First-principles data

Within DD-PBE0 on HSE06 geometries, a missing O atom neighboring Cl incorporated on the O sublattice (v_{O}–Cl_{O}) in baddeleyite (O2Zr) (charge 0, spin 1/2, on the O site with 3 Zr at a mean 2.09 Å and the O site with 3 Zr at a mean 2.09 Å, about C1 symmetry) is found to have a net spin on all the Cl atoms of 0.03 electrons, a net spin on all the O atoms of 0.26 electrons and a net spin on all the Zr atoms of 0.71 electrons.
A surface Ir atom (bonded to 9 Ir, and to S of the adsorbate; 1.0 Å below the adsorbate-free surface's top heavy atom) beside intact adsorbed SF4 on (111) surface of iridium with 25% of its fcc hollows occupied by oxygen in a 2×2 superstructure (coverage 0.98 per nm²) was studied in r2SCAN ΔSCF on r2SCAN+rVV10 geometries (remark: its lab check passed, but had no case like this; at best metastable, as a reacted form is lower), where its core-level Ir 4f7/2 binding energy (from the Fermi level, calibrated to one measured line) equals 60.56 eV, its core-level Ir 4f7/2 binding-energy shift (relative to the substrate's own line) equals -0.25 eV, its initial-state part of the Ir 4f7/2 shift (relative to the substrate's own line) equals -0.42 eV and its final-state (screening) part of the Ir 4f7/2 shift (relative to the substrate's own line) equals 0.17 eV.
a Si dangling bond (backed by two Si and one O) near the interface of HfO2/SiO2 on Si(001) (model 2) (0.5 Å into the Si from interface 1, the upper (001) face of Si against SiO2, total charge -1, reaction: Si-H + H in a bond of the channel → bare Si + H2) was studied in HISS (remark: one path at one site in one model; the bonds that change differ from those named; an end point may not be fully relaxed; the reactants have a lower arrangement; the same calculation in HSE06 missed its lab check), where its energy of the initial state relative to the neutral dangling bond alone, H2 in the gas and an electron at the conduction edge of Si equals -0.13 eV.
A Ga atom (bonded to 4 O; 2.84 Å from the defect) at an O vacancy (charge +2; the missing O was bonded to 3 Ga and 1 Zn; nearest metals Ga at 1.9 Å, Ga at 2.3 Å, Zn at 2.5 Å, Ga at 2.8 Å and Ga at 3.0 Å) in amorphous gallium zinc oxide with an atomic Ga:Zn ratio of 5:1 was studied in r²SCAN (remark: not checked against measurements; a learned potential made the glass; includes a lasting rearrangement of the glass; without the cell's charged background, about 0.2 eV higher per unit of positive charge; with the core hole its sign may differ), where its initial-state Ga 1s binding-energy shift (relative to its element's mean in the defect-free film) equals 0.16 eV and its initial-state Ga 1s binding-energy shift (relative to the same atom without the defect) equals 0.24 eV.
Within HSE06-D3(BJ)//r2SCAN+rVV10, the etch step (*Ge)2(*GeH)Si(OH) + H2O(g) + H2O(g) → (*Ge)(*GeH)Si(OH)2 + *GeH + H2O(g) (H2O breaking the Si-Ge back bond, with a second H2O as the proton's relay) on Si0.5Ge0.5(100) with Si–OH and Ge–H on every dimer, alternating between the two sides of the row (at the Si that starts bonded to O at 1.66, Ge at 2.39, Ge at 2.39 and Ge at 2.46 Å, whose 2.39 Å bond breaks, 1.22 nm² cell) (remark: its k-points omit Γ, so the gap may be too wide; one random arrangement of the alloy) is found to have a lowest unoccupied level of the slab (after the step, with any gaseous product gone, relative to vacuum) of -2.88 eV.
Within PBEsol on HSE06 geometries, a missing O atom neighboring N incorporated on the O sublattice (v_{O}–N_{O}) in rutile GeO2 (P42/mnm) (charge 0, spin 1/2, about C2v symmetry, nucleus: O with 3 Ge at 1.87 to 1.93 Å, 3.99 Å from the atom with the most spin, mean of 4 alike) (remark: this charge is never the stable one) is found to have an isotropic ¹⁷O hyperfine coupling a of -25.1 MHz, an axial ¹⁷O hyperfine coupling b (A∥ = a + 2b) of -1.56 MHz, a quadrupole coupling eQVzz/h of ¹⁷O of 7.55 MHz and a net spin on the atom (in its Voronoi cell) of 0.018 electrons.
a Si monovacancy near the interface between Al2O3 and Si(001) (1.8 Å into the Si from interface 2, the lower (001) face of Si against Al2O3, at a site bonded to 4 Si) was studied in TASK (remark: one site in one model; a nearby site is lower; a lower state of another sort isn't counted; the defect moves or rebonds away from this site; includes a wider rearrangement of the stack; the carrier is trapped on other atoms nearby; the same calculation in HSE06 missed its lab check), where its effective correlation energy U (charge 0) equals 2.45 eV and its effective correlation energy U (charge -1) equals 0.02 eV.
An O atom (bonded to 1 In, 1 Ga and 1 Zn; 2.58 Å from the defect) at an O vacancy holding one H (charge -1; as H on metal; the missing O was bonded to 1 In, 2 Ga and 1 Zn; nearest metals Zn at 1.6 Å, Ga at 2.0 Å, Ga at 2.1 Å, In at 2.5 Å and Ga at 2.9 Å) in a-InGaZnO (In:Ga:Zn = 2:3:1) was studied in r²SCAN (remark: not checked against measurements; a learned potential made the glass; it may ionize in a larger cell; metals trap two of the electrons, and in HSE06 such forms are almost never as stable as charge +1; without the cell's charged background, about 0.2 eV higher per unit of positive charge; with the core hole its sign may differ), where its initial-state O 1s binding-energy shift (relative to its element's mean in the defect-free film) equals -0.09 eV and its initial-state O 1s binding-energy shift (relative to the same atom without the defect) equals 0.23 eV.
Within HSE06-D3(BJ)//r2SCAN+rVV10, the etch step H(g) → H (on the site's own Ge), with the surface's Ge-Ge parted (the first reaction of H• near the Ge-Ge chain bond of (*Ge)(*GeH)2GeH) on H-Ge(110) surface with each top Ge atom singly terminated (1.36 nm² cell) (remark: its k-points omit Γ, so the gap may be too wide) is found to have a calculated gap of the thin slab with its surface states (before the step) of 2.47 eV, a highest occupied level of the slab (before the step, relative to vacuum) of -5.13 eV, a lowest unoccupied level of the slab (before the step, relative to vacuum) of -2.66 eV and a calculated gap of the thin slab with its surface states (with the products adsorbed) of 1.16 eV.
Within BEEF-vdW on rescaled rev-vdW-DF2 geometries, substitutional Ir at a top-layer Si site of the Si/Ti-terminated Ti5Si3(0001) surface (remark: the same calculation in rev-vdW-DF2 missed its lab check on pure metals) is found to have a substitution energy (Ir taken from solid Ir, Si returned to solid Si) of 0.47 eV.
The reaction SiCl4 → SiCl3* + Cl* (dissociative adsorption) on bare a-InGaZnO4 (1.16 nm² cell) was studied in HSE06-D3(BJ)//r2SCAN+rVV10 (remark: not checked against measurements; one patch of a glass that a learned potential made), where its adsorption energy before reaction (negative if bound) equals -1.48 eV, its reaction energy (from the separated reactants to the product) equals -3.04 eV and its reaction energy (from the separated reactants to the product, at the best site found) equals -3.27 eV.
Vanadium (V, which isn't a vacancy) on Si's site in 4H-SiC (P63mc) (in its lowest form at each charge) was studied in HSE06 (remark: not checked against measurements), where its change in formation energy at a hydrostatic volume change of -1.5% (charge -1, Fermi level at the valence band top) equals 137 meV, its change in formation energy at a hydrostatic volume change of +1.5% (charge -1, Fermi level at the valence band top) equals -135 meV, its change in formation energy at -2% biaxial strain in the (001) plane (charge -1, Fermi level at the valence band top) equals 284 meV, its change in formation energy at +2% biaxial strain in the (001) plane (charge -1, Fermi level at the valence band top) equals -479 meV, its change in formation energy at -1% strain under uniaxial stress along [100] in the most favourable orientation (charge -1, Fermi level at the valence band top) equals 4 meV and its change in formation energy at +1% strain under uniaxial stress along [100] in the most favourable orientation (charge -1, Fermi level at the valence band top) equals -114 meV.
N in an interstitial position neighboring Ti incorporated on the Hf sublattice (N_{i}–Ti_{Hf}) in monoclinic HfO2 (net spin 0 μB at charge +1 and 1 μB at charge 0, in a metastable form at charge 0) was studied in HSE06 (remark: one charge is never the lowest (negative U); the host also self-traps holes; such values missed their lab check), where its emission width at 0 K (hole capture at charge 0) equals 0.54 eV.
Al(CH3)3 on Al/Ni-terminated NiAl(110) with 1.2 dmap nm⁻² preadsorbed (1.64 nm² cell, dmap: 1-dimethylamino-2-propoxide) was studied in rev-vdW-DF2 (remark: the layer rearranges into a lower form than its reference; the search may have missed a lower arrangement of the layer), where its net Bader charge on the adsorbate equals -0.20 e, its work function change on adsorption equals 0.37 eV and its highest harmonic wavenumber of the adsorbate equals 2990 cm-1.
Within optB88-vdW//rev-vdW-DF2, the reaction Al(CH3CH(CH2)CH3)2(iPr-amd)* → Al(CH3CH(CH2)CH3)2* + iPr-amd* on Al-terminated Ni2Al3(10-11) (iPr-amd: N,N'-diisopropylacetamidinate) (remark: the same calculation in rev-vdW-DF2 missed its lab check; the barrier may be far too high, as the path may not begin at the reactant's lowest pose) is found to have an activation barrier from the adsorbed reactant of 0.66 eV and an energy of the transition state relative to the gas-phase reactant of -1.18 eV.
An O atom (bonded to 3 In and 1 Ga at 1.92 to 2.38 Å) in a-InGaZnO (In:Ga:Zn = 1:2:1) (defect-free, quenched sample 8) was studied in r2SCAN with semicore states (remark: such values missed their lab check; a learned potential made the glass), where its quadrupole coupling C_Q of ¹⁷O equals 1.55 MHz.
Within GGA-PBEsol, Cl diffusion along the Σ9 (221)[1-10] symmetric tilt grain boundary in fcc Cu (remark: the same calculation in r2SCAN missed its lab check) is found to have a migration barrier of the pair of substitutional Cl and a vacancy on Cu sites (along [1-10]) of 0.57 eV, a migration barrier of the pair of substitutional Cl and a vacancy on Cu sites (along [11-4]) of 0.78 eV and a migration barrier of the Cl interstitial or interstitialcy (along [11-4]) of 0.65 eV.
Within rev-vdW-DF2 with HSE06 band edges, Ru incorporated on the Mg sublattice (Ru_{Mg}) in orthorhombic MgO2Zn (Pmc21) (an ordered alloy, with the pure elements as reservoirs) (remark: not checked against measurements) is found to have a formation energy with Fermi level in mid gap of 6.17 eV and a most stable charge with Fermi level in mid gap of 2 e.
Within HSE06 ΔSCF on r2SCAN geometries, a Ga atom (with a share of the trapped electrons; neighbours O at 1.90, 1.92 and 1.98 Å; nearest metal In at 2.69 Å; 2.34 Å from the defect) at interstitial H (charge -1; as a hydroxyl; nearest metals Ga at 2.3 Å, In at 2.5 Å, Ga at 2.5 Å, In at 2.6 Å and In at 2.9 Å) in a-InGaZnO (In:Ga:Zn = 3:2:1) (remark: not checked against measurements; a learned potential made the glass; metals trap two of the electrons, and in HSE06 such forms are almost never as stable as charge +1; includes a lasting rearrangement of the glass; without the cell's charged background, about 0.2 eV higher per unit of positive charge) is found to have a core-level Ga 2p binding-energy shift (relative to its element's mean in the defect-free film) of -0.44 eV.
Within rev-vdW-DF2 on r2SCAN+rVV10 geometries, one Pb atom on free-standing monolayer h-BN with a 21.8° tilt boundary of pentagons and heptagons, with N-N bonds (remark: the same calculation in r2SCAN+rVV10 missed its lab check) is found to have a binding energy (at its deepest site, against the free atom, positive if bound) of 1.40 eV, an energy relative to the free atom (at the transition state for passing through) of 3.75 eV, an energy relative to an adatom on the pristine sheet (at its deepest site) of -0.91 eV and an energy relative to an adatom on the pristine sheet (at the transition state for passing through) of 4.24 eV.
a single F adatom on 1L-MoSe2 was studied in HSE06+D3(BJ)//r2SCAN+rVV10 (remark: not checked against measurements), where its adsorption energy from the free atom (negative if bound) equals -1.340 eV.
The recoil ejection of O from the surface of bare bixbyite In2O3(111) (kick 50° from the outward normal at a random open azimuth to the O atom, which has 3 O-In bonds to the surface and is outermost, 1.78 nm² cell at 0 K) was studied in r2SCAN+rVV10 on r2SCAN geometries (remark: not checked against measurements; not converged with the k-mesh), where its frozen-atom removal energy (to take neutral O far away with every atom frozen) equals 6.03 eV.
Within ωB97M-V/SMD//B3LYP-D4 with 12 explicit outer waters, [Hg(NO3)(OH)(H2O)3](aq) (square pyramidal, singlet, ligand bound by 1 O; ligand, in any protonation state: nitrate) is found to have a total intrinsic atomic orbital charge on the outer waters of 0.02 e.
S impurity at the (21-31) twin boundary of hcp Ru (one solute atom per 0.93 nm²) was studied in RPBE (remark: the same calculation in r2SCAN missed its lab check), where its segregation energy from a substitutional site in bulk Ru (negative if bound) (most stable site) equals -2.28 eV.
Within PBEsol on rescaled r2SCAN geometries, a substrate-free layer, 1.09 nm thick, parallel to the (112) plane of tetragonal NbP (I41md) (10 atomic layers, unlike faces with the top one Nb-terminated, with 3.4 F atoms/nm² adsorbed in an ordered layer on the top face) (remark: this method missed its lab check on elements' work functions) is found to have a work function (mean of the top and bottom faces) of 4.48 eV.
P on In's site next to P on In's site in zinc-blende InP (F-43m) (charge +1, spin 1/2, about C1 symmetry, nucleus: P with 3 P at 2.24 to 2.27 Å, part of the defect, 5.02 Å from the atom with the most spin) was studied in PBEsol on HSE06 geometries (remark: this charge is never the stable one; the isotropic part lacks core polarization; in a test radical the isotropic part was over 25% off the all-electron value), where its isotropic ³¹P hyperfine coupling a equals -1.41 MHz and its axial ³¹P hyperfine coupling b (A∥ = a + 2b) equals 2.01 MHz.
Within r²SCAN, an O atom (bonded to 4 Zn; 2.85 Å from the defect) at an O vacancy holding one H (charge +1; as H on metal; the missing O was bonded to 3 In and 2 Zn; nearest metals Zn at 1.9 Å, In at 2.1 Å, In at 2.5 Å, In at 2.7 Å and Zn at 2.7 Å) in amorphous indium zinc oxide with an atomic In:Zn ratio of 1:2 (remark: such values missed their lab check; a learned potential made the glass) is found to have a quadrupole coupling C_Q of ¹⁷O of 1.65 MHz and a field-gradient asymmetry η of 0.46.
A missing La atom neighboring C in an interstitial position (v_{La}–C_{i}) in tetragonal LaSi2 (I41/amd) was studied in RPBE + defect scattering theory (remark: not checked against measurements), where its residual resistivity in the dilute limit (averaged over directions) equals 31.7 μΩ cm per at.%.
Within ωB97X-D3(BJ), the gas-phase protolysis WHCp2I + HI → WCp2I2 + H2 is found to have a W-H distance (reacting bond in the first reactant) of 1.69 Å, a W-H Mayer bond order (reacting bond in the first reactant) of 0.88, a Hirshfeld charge on the W in the first reactant of 0.23 e, a H-I distance (reacting bond in the second reactant) of 1.61 Å and a H-I Mayer bond order (reacting bond in the second reactant) of 0.99.
bromine-modified α-Al2O3(0001) (2.9 O/nm² of the bare surface replaced, each by 2 Br) (1.37 nm² cell) was studied in HSE06//r2SCAN+rVV10 (remark: a rebuilt layer, which a real surface needn't reach), where its lowest unoccupied level of the slab's upper half (relative to vacuum) equals -2.59 eV.
P42/nmc-phase ZrO2 whose cation sites are 12.5% Ho and whose O sites are 3.12% vacant, the vacancies compensating the dopant (stress-free, one quasi-random Zr28Ho4O62 cell) was studied in r²SCAN (remark: not checked against measurements), where its mean optical permittivity equals 4.94.
Within ωB97M-V//r2SCAN+rVV10, SiH3(NMe2) adsorbed on amorphous Ta2O5 with 4.7 OH per nm² (coverage 0.79 per nm², intact) (remark: not checked against measurements; one small patch, and a learned potential made the glass; the surface is metastable, as it has a lower form) is found to have an adsorption energy (negative if bound) of -1.42 eV.